With r2SCAN+rVV10, we obtain for an unsupported slab model of β-Ga₂O₃(100) built from 6 cation layers of the C2/m crystal (indexed on a 12.2 × 3.0 × 5.8 Å cell, 2×1 cell, bare, doped with 2 Zn for Ga and 1 O vacancy per 35 Å² cell, dopants in the second cation layer) (remark: not checked against measurements) a mean effective co-ordination number of zinc of 3.9, an average nearest-neighbor bond length of Zn of 1.948 Å, an average Bader charge on the zinc atoms of 1.31 e, a minimum distance between zinc atoms of 2.98 Å, a closest Zn-to-O-vacancy distance of 2.04 Å and a mean Δ(bond vector) far from dopants of 0.00 Å.